Relaxed structures from a DFT study of Ti at the coincidence interface of Mo(110) with two sheets of graphene

They can include metastable forms and reference structures, such as a clean host or a free molecule. Learned potentials proposed many of the starting structures, and made any amorphous part.

A periodic cell (C88Mo95Ti), relaxed in r2SCAN+rVV10 with the first 60 atoms held:
184
Lattice="1.8149 10.2666 0 -9.9819 5.1333 0 1.5356 -0.8638 19.158" pbc="T T T"
C -5.473 10.73 13.515
C -4.086 11.024 13.556
C -4.894 8.398 13.664
C -3.52 8.694 13.7
C -5.863 9.403 13.68
C -3.122 10.023 13.72
C -6.438 11.729 13.681
C -6.036 13.057 13.738
C -4.665 13.352 13.743
C -3.699 12.345 13.768
C -5.284 7.086 13.942
C -6.088 4.4 14.004
C 2.191 6.304 14.019
C -2.564 7.698 13.98
C -7.204 9.109 14.049
C -6.99 14.052 14.034
C -4.173 2.376 14.132
C -4.732 4.732 14.127
C -8.411 5.111 14.133
C -7.046 5.419 14.098
C -4.325 6.07 14.054
C -2.96 6.374 14.087
C -6.639 6.76 14.107
C -1.772 10.313 14.091
C 1.794 4.966 14.169
C 1.209 7.289 14.19
C -7.604 7.77 14.231
C -1.184 7.99 14.183
C 1.611 8.627 14.218
C -0.783 9.33 14.216
C 0.599 0.989 14.321
C -1.795 1.696 14.327
C 0.995 2.318 14.279
C -3.769 3.719 14.279
C -2.386 4.034 14.284
C 0.403 4.657 14.289
C -1.989 5.363 14.285
C -0.193 6.996 14.263
C 0.618 9.624 14.3
C -1.373 11.651 14.26
C -0.797 0.695 14.408
C -1.396 3.029 14.396
C 0.005 3.324 14.389
C -0.593 5.658 14.356
Mo -6.158 7.075 16.447
Mo 1.085 1.962 16.542
Mo -7.962 4.524 16.469
Mo -5.227 4.489 16.457
Mo -2.489 4.467 16.54
Mo -3.43 7.044 16.461
Mo 2.043 7.047 16.482
Mo -0.707 7.073 16.534
Mo -7.042 9.609 16.457
Mo -4.327 9.641 16.536
Mo -1.64 9.649 16.503
Mo 1.114 9.608 16.546
Mo -5.235 12.199 16.531
Mo -2.529 12.222 16.48
Mo -1.604 1.899 16.568
Mo 0.206 4.518 16.552
Mo -3.146 2.799 1.748
Mo -0.413 2.792 1.744
Mo -9.494 5.36 1.738
Mo -6.782 5.366 1.73
Mo -4.059 5.37 1.747
Mo -1.32 5.363 1.749
Mo -7.678 7.927 1.733
Mo -4.964 7.935 1.739
Mo 0.488 7.931 1.744
Mo -8.586 10.497 1.741
Mo -5.871 10.496 1.736
Mo -6.777 13.063 1.733
Mo -4.056 13.061 1.744
Mo -2.232 7.924 1.751
Mo -3.145 10.49 1.75
Mo -0.426 10.496 1.752
Mo -1.33 1.514 3.974
Mo -7.682 4.086 3.96
Mo -4.96 4.085 3.961
Mo -2.233 4.077 3.973
Mo 0.485 4.082 3.969
Mo -8.59 6.649 3.967
Mo -3.133 6.642 3.969
Mo -0.42 6.645 3.979
Mo -5.867 6.66 3.968
Mo -6.782 9.218 3.962
Mo -4.046 9.209 3.966
Mo -1.318 9.203 3.977
Mo 1.391 9.217 3.969
Mo -7.688 11.787 3.969
Mo -4.965 11.782 3.954
Mo -2.237 11.771 3.978
Mo 0.488 0.225 6.202
Mo -3.132 2.815 6.195
Mo -0.425 2.788 6.215
Mo -6.783 5.362 6.177
Mo -4.057 5.369 6.181
Mo -1.339 5.359 6.225
Mo 1.367 5.363 6.197
Mo -7.708 7.922 6.187
Mo -4.959 7.926 6.164
Mo -2.236 7.929 6.223
Mo 0.487 7.935 6.232
Mo -5.862 10.491 6.157
Mo -3.124 10.503 6.172
Mo -0.402 10.501 6.208
Mo -6.777 13.07 6.167
Mo -4.036 13.076 6.166
Mo -1.328 1.508 8.334
Mo -7.69 4.117 8.341
Mo -4.938 4.069 8.335
Mo -2.228 4.064 8.343
Mo -5.877 6.644 8.309
Mo -6.777 9.207 8.32
Mo -7.644 11.759 8.347
Mo -4.951 11.824 8.31
Mo 0.487 4.108 8.409
Mo -3.145 6.634 8.411
Mo -0.405 6.644 8.433
Mo -8.607 6.67 8.396
Ti -4.07 9.238 8.413
Mo -1.355 9.224 8.405
Mo 1.383 9.194 8.394
Mo -2.221 11.759 8.363
C -5.876 8.131 10.444
C -6.481 10.459 10.438
C -5.073 10.747 10.423
C -6.882 9.125 10.55
C -2.696 10.063 10.508
C -4.679 12.083 10.519
C -5.675 13.087 10.511
C -7.093 4.156 10.602
C -5.69 4.452 10.617
C -5.288 5.794 10.598
C 1.143 6.011 10.643
C -6.281 6.787 10.569
C -3.506 7.42 10.645
C -4.487 8.435 10.598
C -4.085 9.749 10.601
C -7.463 11.465 10.599
C -3.283 12.394 10.576
C -7.068 12.798 10.592
C -4.699 3.468 10.722
C -3.892 6.087 10.703
C -7.676 6.491 10.729
C -2.129 7.717 10.668
C -8.264 8.812 10.71
C -1.721 9.057 10.689
C -2.289 11.408 10.685
C 0.739 4.671 10.817
C -8.076 5.153 10.769
C -1.174 6.697 10.827
C 0.184 7.029 10.753
C 0.592 8.367 10.834
C 1.953 8.675 10.833
C 1.325 2.344 10.904
C -0.37 9.383 10.884
C 0.54 -0.273 11.007
C -2.936 5.087 11.015
C -2.766 1.435 11.081
C -3.338 3.761 11.051
C -1.571 5.384 11.105
C -0.42 0.722 11.249
C -0.605 4.38 11.163
C 0.017 10.698 11.159
C -0.021 2.054 11.262
C -2.38 2.761 11.273
C -0.995 3.056 11.358
Mo -7.05 5.778 18.642
Mo -4.332 5.79 18.639
Mo -5.224 8.352 18.643
Mo 0.213 0.648 18.709
Mo -6.163 3.215 18.651
Mo -3.447 3.211 18.679
Mo -0.7 3.217 18.724
Mo 2.048 3.224 18.675
Mo -1.61 5.784 18.702
Mo 1.133 5.791 18.679
Mo -2.513 8.338 18.674
Mo 0.205 8.345 18.684
Mo 2.922 8.353 18.674
Mo -6.143 10.929 18.654
Mo -3.434 10.903 18.665
Mo -0.723 10.903 18.69

A periodic cell (C88Mo95Ti), relaxed in r2SCAN+rVV10 with the first 60 atoms held:
184
Lattice="1.8149 10.2666 0 -9.9819 5.1333 0 1.5356 -0.8638 19.158" pbc="T T T"
C -5.473 10.73 13.515
C -4.086 11.024 13.556
C -4.894 8.398 13.664
C -3.52 8.694 13.7
C -5.863 9.403 13.68
C -3.122 10.023 13.72
C -6.438 11.729 13.681
C -6.036 13.057 13.738
C -4.665 13.352 13.743
C -3.699 12.345 13.768
C -5.284 7.086 13.942
C -6.088 4.4 14.004
C 2.191 6.304 14.019
C -2.564 7.698 13.98
C -7.204 9.109 14.049
C -6.99 14.052 14.034
C -4.173 2.376 14.132
C -4.732 4.732 14.127
C -8.411 5.111 14.133
C -7.046 5.419 14.098
C -4.325 6.07 14.054
C -2.96 6.374 14.087
C -6.639 6.76 14.107
C -1.772 10.313 14.091
C 1.794 4.966 14.169
C 1.209 7.289 14.19
C -7.604 7.77 14.231
C -1.184 7.99 14.183
C 1.611 8.627 14.218
C -0.783 9.33 14.216
C 0.599 0.989 14.321
C -1.795 1.696 14.327
C 0.995 2.318 14.279
C -3.769 3.719 14.279
C -2.386 4.034 14.284
C 0.403 4.657 14.289
C -1.989 5.363 14.285
C -0.193 6.996 14.263
C 0.618 9.624 14.3
C -1.373 11.651 14.26
C -0.797 0.695 14.408
C -1.396 3.029 14.396
C 0.005 3.324 14.389
C -0.593 5.658 14.356
Mo -6.158 7.075 16.447
Mo 1.085 1.962 16.542
Mo -7.962 4.524 16.469
Mo -5.227 4.489 16.457
Mo -2.489 4.467 16.54
Mo -3.43 7.044 16.461
Mo 2.043 7.047 16.482
Mo -0.707 7.073 16.534
Mo -7.042 9.609 16.457
Mo -4.327 9.641 16.536
Mo -1.64 9.649 16.503
Mo 1.114 9.608 16.546
Mo -5.235 12.199 16.531
Mo -2.529 12.222 16.48
Mo -1.604 1.899 16.568
Mo 0.206 4.518 16.552
Mo -0.412 2.795 1.744
Mo -9.491 5.36 1.739
Mo -6.777 5.368 1.734
Mo -4.055 5.369 1.749
Mo -7.678 7.929 1.731
Mo -4.962 7.934 1.738
Mo 0.487 7.932 1.748
Mo -8.584 10.498 1.739
Mo -5.87 10.496 1.732
Mo -3.141 10.49 1.749
Mo -0.422 10.5 1.745
Mo -6.774 13.065 1.733
Mo -4.056 13.063 1.738
Mo -3.146 2.801 1.756
Mo -1.322 5.364 1.751
Mo -2.231 7.925 1.754
Mo -1.328 1.512 3.973
Mo -7.676 4.085 3.961
Mo -4.953 4.095 3.97
Mo -2.226 4.083 3.978
Mo 0.483 4.082 3.97
Mo -8.589 6.65 3.964
Mo -3.134 6.643 3.977
Mo -0.415 6.645 3.978
Mo -5.869 6.656 3.963
Mo -6.775 9.214 3.962
Mo -4.049 9.211 3.963
Mo -1.324 9.2 3.986
Mo 1.389 9.219 3.969
Mo -7.686 11.786 3.964
Mo -4.954 11.784 3.953
Mo -2.23 11.782 3.968
Mo -5.865 10.499 6.141
Mo 0.497 0.231 6.197
Mo -3.134 2.815 6.196
Mo -0.424 2.789 6.211
Mo -6.776 5.37 6.182
Mo -4.055 5.372 6.201
Mo -1.353 5.372 6.247
Mo 1.374 5.359 6.189
Mo -7.702 7.925 6.185
Mo -4.938 7.916 6.18
Mo -2.224 7.929 6.216
Mo 0.493 7.942 6.224
Mo -3.117 10.504 6.17
Mo -0.398 10.509 6.213
Mo -6.777 13.072 6.157
Mo -4.031 13.077 6.17
Mo -1.335 1.511 8.322
Mo -7.686 4.106 8.337
Mo -4.932 4.063 8.341
Mo -5.89 6.651 8.345
Mo -6.77 9.2 8.314
Mo -4.074 9.256 8.329
Mo -7.644 11.761 8.324
Mo -4.958 11.824 8.285
Mo -2.219 4.055 8.362
Mo 0.49 4.107 8.413
Mo -0.376 6.639 8.418
Mo -8.614 6.671 8.383
Mo -1.349 9.223 8.392
Mo 1.396 9.196 8.403
Mo -2.222 11.758 8.373
Ti -3.136 6.677 8.583
C -5.133 10.68 10.438
C -5.937 8.052 10.464
C -4.533 8.343 10.522
C -4.141 9.677 10.54
C -2.755 9.994 10.546
C -6.534 10.387 10.451
C -4.735 12.012 10.519
C -5.731 13.017 10.48
C -7.148 4.087 10.591
C -5.745 4.382 10.62
C -5.341 5.725 10.623
C 1.079 5.94 10.601
C -6.341 6.716 10.586
C -6.931 9.054 10.558
C -7.522 11.394 10.577
C -3.34 12.324 10.584
C -7.126 12.725 10.566
C -4.759 3.396 10.743
C -8.136 5.081 10.74
C -7.737 6.419 10.721
C 0.116 6.956 10.713
C -8.319 8.741 10.689
C -1.79 8.986 10.707
C -2.348 11.336 10.704
C 0.681 4.6 10.784
C -3.965 6.022 10.834
C -1.243 6.627 10.817
C -3.568 7.346 10.796
C -2.204 7.648 10.769
C 0.525 8.295 10.79
C 1.888 8.602 10.789
C 1.265 2.273 10.881
C -0.434 9.313 10.873
C -3.001 5.012 11.043
C 2.288 9.923 10.952
C -3.401 3.683 11.075
C -0.665 4.303 11.124
C -1.633 5.307 11.082
C -1.011 11.628 11.105
C -0.483 0.65 11.222
C -0.083 1.982 11.241
C -0.045 10.625 11.165
C -2.44 2.687 11.289
C -1.053 2.983 11.346
Mo -6.164 3.215 18.648
Mo -7.049 5.779 18.643
Mo -4.331 5.79 18.64
Mo -5.223 8.352 18.643
Mo 0.212 0.648 18.713
Mo -3.446 3.212 18.682
Mo -0.699 3.217 18.723
Mo 2.048 3.224 18.675
Mo -1.609 5.784 18.703
Mo 1.134 5.792 18.678
Mo -2.512 8.338 18.673
Mo 0.205 8.344 18.684
Mo 2.924 8.355 18.672
Mo -6.143 10.929 18.654
Mo -3.433 10.903 18.666
Mo -0.723 10.903 18.687

A periodic cell (C88Mo95Ti), relaxed in r2SCAN+rVV10 with the first 60 atoms held:
184
Lattice="1.8149 10.2666 0 -9.9819 5.1333 0 1.5356 -0.8638 19.158" pbc="T T T"
C -5.473 10.73 13.515
C -4.086 11.024 13.556
C -4.894 8.398 13.664
C -3.52 8.694 13.7
C -5.863 9.403 13.68
C -3.122 10.023 13.72
C -6.438 11.729 13.681
C -6.036 13.057 13.738
C -4.665 13.352 13.743
C -3.699 12.345 13.768
C -5.284 7.086 13.942
C -6.088 4.4 14.004
C 2.191 6.304 14.019
C -2.564 7.698 13.98
C -7.204 9.109 14.049
C -6.99 14.052 14.034
C -4.173 2.376 14.132
C -4.732 4.732 14.127
C -8.411 5.111 14.133
C -7.046 5.419 14.098
C -4.325 6.07 14.054
C -2.96 6.374 14.087
C -6.639 6.76 14.107
C -1.772 10.313 14.091
C 1.794 4.966 14.169
C 1.209 7.289 14.19
C -7.604 7.77 14.231
C -1.184 7.99 14.183
C 1.611 8.627 14.218
C -0.783 9.33 14.216
C 0.599 0.989 14.321
C -1.795 1.696 14.327
C 0.995 2.318 14.279
C -3.769 3.719 14.279
C -2.386 4.034 14.284
C 0.403 4.657 14.289
C -1.989 5.363 14.285
C -0.193 6.996 14.263
C 0.618 9.624 14.3
C -1.373 11.651 14.26
C -0.797 0.695 14.408
C -1.396 3.029 14.396
C 0.005 3.324 14.389
C -0.593 5.658 14.356
Mo -6.158 7.075 16.447
Mo 1.085 1.962 16.542
Mo -7.962 4.524 16.469
Mo -5.227 4.489 16.457
Mo -2.489 4.467 16.54
Mo -3.43 7.044 16.461
Mo 2.043 7.047 16.482
Mo -0.707 7.073 16.534
Mo -7.042 9.609 16.457
Mo -4.327 9.641 16.536
Mo -1.64 9.649 16.503
Mo 1.114 9.608 16.546
Mo -5.235 12.199 16.531
Mo -2.529 12.222 16.48
Mo -1.604 1.899 16.568
Mo 0.206 4.518 16.552
Mo -0.411 2.795 1.741
Mo -9.493 5.362 1.743
Mo -6.778 5.37 1.732
Mo -4.055 5.368 1.741
Mo -7.677 7.929 1.73
Mo -4.959 7.936 1.739
Mo 0.49 7.932 1.747
Mo -8.583 10.5 1.739
Mo -5.869 10.499 1.732
Mo -3.141 10.492 1.747
Mo -6.772 13.066 1.733
Mo -4.055 13.064 1.738
Mo -3.143 2.797 1.757
Mo -1.321 5.365 1.754
Mo -2.227 7.926 1.753
Mo -0.421 10.497 1.753
Mo -1.329 1.509 3.984
Mo -7.677 4.082 3.958
Mo -4.952 4.09 3.961
Mo -2.227 4.083 3.974
Mo 0.485 4.079 3.971
Mo -8.591 6.649 3.965
Mo -0.412 6.648 3.979
Mo -5.865 6.655 3.957
Mo -3.128 6.652 3.98
Mo -6.776 9.218 3.958
Mo -4.044 9.216 3.958
Mo -1.318 9.209 3.981
Mo 1.396 9.217 3.969
Mo -7.686 11.788 3.967
Mo -4.952 11.783 3.957
Mo -2.23 11.782 3.968
Mo -5.864 10.503 6.138
Mo 0.5 0.232 6.194
Mo -3.124 2.812 6.199
Mo -0.42 2.793 6.215
Mo -6.772 5.371 6.175
Mo -4.052 5.367 6.184
Mo -1.342 5.363 6.227
Mo 1.373 5.363 6.192
Mo -7.699 7.927 6.183
Mo -4.951 7.931 6.158
Mo -2.23 7.926 6.218
Mo 0.481 7.941 6.244
Mo -3.105 10.499 6.192
Mo -0.393 10.497 6.222
Mo -6.774 13.074 6.16
Mo -4.028 13.081 6.169
Mo -1.339 1.5 8.326
Mo -7.672 4.12 8.332
Mo -4.922 4.071 8.339
Mo -2.225 4.074 8.348
Mo -5.873 6.647 8.313
Mo -6.771 9.203 8.3
Mo -4.089 9.261 8.321
Mo -7.636 11.749 8.336
Mo -4.953 11.826 8.302
Mo 0.482 4.099 8.409
Mo -0.387 6.63 8.441
Mo -8.593 6.674 8.393
Mo -3.141 6.669 8.404
Mo 1.427 9.176 8.428
Mo -2.224 11.772 8.386
Ti -1.321 9.223 8.526
C -6.533 10.459 10.442
C -5.13 10.753 10.449
C -5.935 8.124 10.47
C -4.538 8.426 10.54
C -6.932 9.123 10.548
C -4.73 12.083 10.53
C -7.125 12.799 10.545
C -5.727 13.087 10.477
C -7.145 4.156 10.583
C -5.743 4.451 10.625
C -5.342 5.792 10.62
C 1.085 6.011 10.622
C -6.335 6.785 10.582
C -4.14 9.748 10.556
C -2.75 10.062 10.551
C -7.518 11.465 10.581
C -3.335 12.394 10.589
C -4.752 3.467 10.743
C -8.134 5.154 10.717
C -3.949 6.085 10.749
C -7.734 6.491 10.711
C 0.122 7.022 10.726
C -3.558 7.411 10.662
C -2.184 7.718 10.696
C 0.521 8.373 10.738
C -8.319 8.813 10.704
C -2.345 11.405 10.717
C 0.683 4.67 10.812
C -1.23 6.691 10.839
C 1.89 8.678 10.754
C -1.79 9.055 10.767
C 0.473 -0.269 10.924
C 1.267 2.345 10.888
C -0.437 9.384 10.9
C -2.824 1.436 11.117
C -3.396 3.76 11.093
C -2.994 5.085 11.059
C -1.625 5.383 11.132
C -0.481 0.724 11.214
C -0.658 4.378 11.175
C -0.042 10.697 11.17
C -0.079 2.054 11.252
C -2.438 2.76 11.312
C -1.049 3.056 11.374
Mo -6.164 3.216 18.649
Mo -7.048 5.78 18.641
Mo -4.331 5.79 18.637
Mo -5.222 8.353 18.643
Mo 0.213 0.648 18.711
Mo -3.446 3.212 18.683
Mo -0.698 3.217 18.719
Mo 2.048 3.225 18.675
Mo -1.608 5.785 18.703
Mo 1.135 5.792 18.678
Mo -2.511 8.339 18.673
Mo 0.206 8.346 18.685
Mo 2.924 8.355 18.674
Mo -6.143 10.929 18.654
Mo -3.432 10.904 18.665
Mo -0.721 10.904 18.69

A periodic cell (C88Mo95Ti), relaxed in r2SCAN+rVV10 with the first 60 atoms held:
184
Lattice="1.8149 10.2666 0 -9.9819 5.1333 0 1.5356 -0.8638 19.158" pbc="T T T"
C -5.473 10.73 13.515
C -4.086 11.024 13.556
C -4.894 8.398 13.664
C -3.52 8.694 13.7
C -5.863 9.403 13.68
C -3.122 10.023 13.72
C -6.438 11.729 13.681
C -6.036 13.057 13.738
C -4.665 13.352 13.743
C -3.699 12.345 13.768
C -5.284 7.086 13.942
C -6.088 4.4 14.004
C 2.191 6.304 14.019
C -2.564 7.698 13.98
C -7.204 9.109 14.049
C -6.99 14.052 14.034
C -4.173 2.376 14.132
C -4.732 4.732 14.127
C -8.411 5.111 14.133
C -7.046 5.419 14.098
C -4.325 6.07 14.054
C -2.96 6.374 14.087
C -6.639 6.76 14.107
C -1.772 10.313 14.091
C 1.794 4.966 14.169
C 1.209 7.289 14.19
C -7.604 7.77 14.231
C -1.184 7.99 14.183
C 1.611 8.627 14.218
C -0.783 9.33 14.216
C 0.599 0.989 14.321
C -1.795 1.696 14.327
C 0.995 2.318 14.279
C -3.769 3.719 14.279
C -2.386 4.034 14.284
C 0.403 4.657 14.289
C -1.989 5.363 14.285
C -0.193 6.996 14.263
C 0.618 9.624 14.3
C -1.373 11.651 14.26
C -0.797 0.695 14.408
C -1.396 3.029 14.396
C 0.005 3.324 14.389
C -0.593 5.658 14.356
Mo -6.158 7.075 16.447
Mo 1.085 1.962 16.542
Mo -7.962 4.524 16.469
Mo -5.227 4.489 16.457
Mo -2.489 4.467 16.54
Mo -3.43 7.044 16.461
Mo 2.043 7.047 16.482
Mo -0.707 7.073 16.534
Mo -7.042 9.609 16.457
Mo -4.327 9.641 16.536
Mo -1.64 9.649 16.503
Mo 1.114 9.608 16.546
Mo -5.235 12.199 16.531
Mo -2.529 12.222 16.48
Mo -1.604 1.899 16.568
Mo 0.206 4.518 16.552
Mo -0.414 2.795 1.745
Mo -9.495 5.361 1.739
Mo -6.779 5.366 1.739
Mo -4.058 5.372 1.739
Mo -7.681 7.928 1.73
Mo -4.967 7.938 1.738
Mo -2.23 7.926 1.749
Mo 0.488 7.933 1.746
Mo -8.584 10.499 1.744
Mo -5.873 10.5 1.736
Mo -0.424 10.499 1.749
Mo -6.776 13.066 1.737
Mo -4.059 13.064 1.746
Mo -3.15 2.799 1.754
Mo -1.321 5.363 1.75
Mo -3.146 10.492 1.75
Mo -1.327 1.517 3.974
Mo -7.691 4.088 3.963
Mo -4.964 4.075 3.973
Mo -2.234 4.083 3.974
Mo 0.487 4.085 3.973
Mo -3.141 6.642 3.969
Mo -0.419 6.649 3.977
Mo -8.591 6.654 3.969
Mo -5.871 6.652 3.959
Mo -6.776 9.226 3.97
Mo -4.044 9.212 3.958
Mo -1.323 9.209 3.979
Mo 1.391 9.224 3.973
Mo -7.691 11.793 3.969
Mo -4.962 11.785 3.962
Mo -2.229 11.777 3.971
Mo 0.494 0.236 6.207
Mo -3.129 2.809 6.193
Mo -0.423 2.791 6.221
Mo -6.774 5.37 6.179
Mo -4.046 5.376 6.185
Mo -1.335 5.363 6.224
Mo 1.362 5.365 6.196
Mo -7.707 7.922 6.19
Mo -4.963 7.928 6.159
Mo -2.231 7.923 6.204
Mo 0.481 7.943 6.23
Mo -5.873 10.502 6.152
Mo -3.14 10.509 6.18
Mo -0.407 10.5 6.214
Mo -6.77 13.069 6.182
Mo -4.039 13.077 6.172
Mo -1.336 1.509 8.342
Mo -4.929 4.061 8.329
Mo -5.875 6.646 8.305
Mo -6.788 9.229 8.298
Mo -4.065 9.183 8.319
Mo -7.656 11.785 8.348
Mo -7.678 4.121 8.371
Mo -2.232 4.061 8.358
Mo 0.486 4.12 8.418
Mo -3.138 6.625 8.389
Mo -8.599 6.684 8.402
Mo -0.396 6.677 8.417
Mo -1.354 9.248 8.393
Mo 1.406 9.214 8.406
Ti -4.951 11.788 8.413
Mo -2.241 11.765 8.377
C -6.53 10.709 10.415
C -5.941 8.371 10.488
C -4.544 8.68 10.521
C -6.937 9.361 10.542
C -4.147 10.011 10.5
C -2.748 10.307 10.518
C -3.347 12.634 10.502
C -7.128 13.045 10.543
C -5.73 13.33 10.514
C -7.155 4.399 10.606
C -5.756 4.698 10.593
C -5.355 6.041 10.619
C -6.345 7.029 10.598
C -3.561 7.666 10.627
C -5.141 11.013 10.573
C -7.524 11.706 10.581
C -4.74 12.324 10.61
C -4.76 3.712 10.658
C 1.086 6.248 10.659
C -3.957 6.336 10.707
C -2.188 7.961 10.723
C -1.784 9.295 10.707
C -2.346 11.643 10.668
C -8.137 5.399 10.793
C -7.74 6.731 10.769
C 0.125 7.261 10.763
C 0.532 8.603 10.79
C 1.893 8.92 10.793
C -8.319 9.054 10.752
C 0.684 4.912 10.858
C -1.232 6.942 10.879
C -0.427 9.621 10.863
C 0.479 -0.028 11.001
C -2.819 1.678 11.024
C 1.267 2.591 10.955
C -3.396 4.004 10.976
C -2.998 5.335 10.992
C -1.632 5.631 11.132
C -0.037 10.94 11.108
C -0.479 0.967 11.229
C -2.436 3.006 11.208
C -0.662 4.627 11.198
C -0.08 2.3 11.29
C -1.057 3.301 11.352
Mo -7.05 5.779 18.645
Mo -4.333 5.792 18.636
Mo -5.224 8.354 18.643
Mo 0.211 0.648 18.711
Mo -6.164 3.216 18.65
Mo -3.448 3.212 18.682
Mo -0.699 3.217 18.721
Mo 2.047 3.225 18.674
Mo -1.611 5.785 18.704
Mo 1.134 5.793 18.679
Mo -2.513 8.339 18.673
Mo 0.204 8.346 18.686
Mo 2.923 8.355 18.674
Mo -6.144 10.931 18.654
Mo -3.435 10.903 18.666
Mo -0.724 10.905 18.69

A periodic cell (C88Mo95Ti), relaxed in r2SCAN+rVV10 with the first 60 atoms held:
184
Lattice="1.8149 10.2666 0 -9.9819 5.1333 0 1.5356 -0.8638 19.158" pbc="T T T"
C -5.473 10.73 13.515
C -4.086 11.024 13.556
C -4.894 8.398 13.664
C -3.52 8.694 13.7
C -5.863 9.403 13.68
C -3.122 10.023 13.72
C -6.438 11.729 13.681
C -6.036 13.057 13.738
C -4.665 13.352 13.743
C -3.699 12.345 13.768
C -5.284 7.086 13.942
C -6.088 4.4 14.004
C 2.191 6.304 14.019
C -2.564 7.698 13.98
C -7.204 9.109 14.049
C -6.99 14.052 14.034
C -4.173 2.376 14.132
C -4.732 4.732 14.127
C -8.411 5.111 14.133
C -7.046 5.419 14.098
C -4.325 6.07 14.054
C -2.96 6.374 14.087
C -6.639 6.76 14.107
C -1.772 10.313 14.091
C 1.794 4.966 14.169
C 1.209 7.289 14.19
C -7.604 7.77 14.231
C -1.184 7.99 14.183
C 1.611 8.627 14.218
C -0.783 9.33 14.216
C 0.599 0.989 14.321
C -1.795 1.696 14.327
C 0.995 2.318 14.279
C -3.769 3.719 14.279
C -2.386 4.034 14.284
C 0.403 4.657 14.289
C -1.989 5.363 14.285
C -0.193 6.996 14.263
C 0.618 9.624 14.3
C -1.373 11.651 14.26
C -0.797 0.695 14.408
C -1.396 3.029 14.396
C 0.005 3.324 14.389
C -0.593 5.658 14.356
Mo -6.158 7.075 16.447
Mo 1.085 1.962 16.542
Mo -7.962 4.524 16.469
Mo -5.227 4.489 16.457
Mo -2.489 4.467 16.54
Mo -3.43 7.044 16.461
Mo 2.043 7.047 16.482
Mo -0.707 7.073 16.534
Mo -7.042 9.609 16.457
Mo -4.327 9.641 16.536
Mo -1.64 9.649 16.503
Mo 1.114 9.608 16.546
Mo -5.235 12.199 16.531
Mo -2.529 12.222 16.48
Mo -1.604 1.899 16.568
Mo 0.206 4.518 16.552
Mo -9.494 5.362 1.748
Mo -6.779 5.369 1.738
Mo -4.058 5.366 1.747
Mo -7.684 7.931 1.738
Mo -4.962 7.936 1.739
Mo -2.229 7.923 1.75
Mo -8.584 10.501 1.742
Mo -5.866 10.496 1.736
Mo -6.773 13.068 1.739
Mo -4.057 13.066 1.746
Mo -3.143 2.796 1.76
Mo -0.415 2.792 1.758
Mo -1.317 5.358 1.759
Mo 0.487 7.937 1.756
Mo -3.137 10.492 1.754
Mo -0.419 10.5 1.765
Mo -1.326 1.514 4
Mo -7.689 4.091 3.977
Mo -4.947 4.081 3.976
Mo -2.233 4.078 3.987
Mo 0.48 4.073 3.989
Mo -8.592 6.644 3.977
Mo -3.13 6.645 3.972
Mo -0.416 6.65 3.986
Mo -5.869 6.65 3.959
Mo -6.784 9.216 3.963
Mo -4.035 9.211 3.966
Mo -1.311 9.219 3.994
Mo 1.398 9.221 3.987
Mo -7.687 11.784 3.968
Mo -4.955 11.786 3.958
Mo -2.229 11.786 3.979
Mo -5.862 10.501 6.14
Mo -0.416 2.799 6.245
Mo -6.774 5.365 6.181
Mo -4.054 5.37 6.187
Mo -1.336 5.364 6.232
Mo 1.378 5.37 6.202
Mo -7.692 7.921 6.186
Mo -4.956 7.925 6.153
Mo -2.227 7.911 6.224
Mo 0.492 7.936 6.232
Mo -3.117 10.504 6.176
Mo -0.401 10.495 6.247
Mo -6.779 13.074 6.169
Mo -4.031 13.08 6.175
Mo 0.443 0.259 6.27
Mo -3.086 2.786 6.264
Mo -7.665 4.101 8.331
Mo -5.842 6.636 8.328
Mo -6.754 9.197 8.31
Mo -4.072 9.241 8.31
Mo -7.645 11.749 8.339
Mo -4.96 11.807 8.29
Mo -4.94 4.073 8.368
Mo -2.263 4.109 8.366
Mo 0.48 4.113 8.389
Mo -0.402 6.634 8.421
Mo -8.543 6.677 8.381
Mo -3.141 6.681 8.386
Mo -1.322 9.209 8.392
Mo -2.27 11.767 8.367
Mo 1.416 9.179 8.463
Ti -1.34 1.546 8.966
C -5.091 10.577 10.429
C -5.889 7.948 10.485
C -4.493 8.24 10.524
C -4.104 9.572 10.542
C -2.723 9.887 10.531
C -6.489 10.282 10.474
C -4.695 11.912 10.522
C -5.688 12.911 10.482
C -7.098 3.983 10.582
C -8.082 4.976 10.64
C -6.283 6.614 10.593
C -8.271 8.645 10.629
C -6.882 8.953 10.558
C -7.474 11.288 10.614
C -3.306 12.223 10.597
C -7.076 12.61 10.593
C -4.718 3.294 10.746
C -5.701 4.281 10.654
C -5.293 5.617 10.664
C 1.131 5.845 10.672
C -7.679 6.317 10.65
C -3.522 7.234 10.741
C -1.755 8.881 10.695
C -2.329 11.232 10.67
C 1.323 2.169 10.751
C 0.732 4.505 10.79
C 0.163 6.852 10.799
C -2.156 7.539 10.763
C 0.567 8.185 10.806
C 1.933 8.487 10.754
C -0.398 9.201 10.803
C 2.33 9.811 10.772
C -3.919 5.914 10.863
C -1.196 6.531 10.923
C -0.447 0.549 11.017
C -0.044 1.874 11.019
C -3.361 3.594 11.04
C -0.003 10.528 11.008
C -0.97 11.531 10.952
C -2.389 2.587 11.125
C -0.616 4.214 11.091
C -2.959 4.915 11.101
C -1.012 2.878 11.159
C -1.585 5.214 11.155
Mo -7.05 5.779 18.647
Mo -4.333 5.79 18.643
Mo -5.221 8.354 18.644
Mo 0.213 0.649 18.714
Mo -6.164 3.217 18.653
Mo -3.445 3.211 18.685
Mo -0.698 3.217 18.726
Mo 2.048 3.224 18.675
Mo -1.607 5.783 18.708
Mo 1.136 5.792 18.676
Mo -2.511 8.338 18.673
Mo 0.207 8.346 18.686
Mo 2.923 8.356 18.678
Mo -6.143 10.931 18.659
Mo -3.432 10.905 18.669
Mo -0.72 10.903 18.694
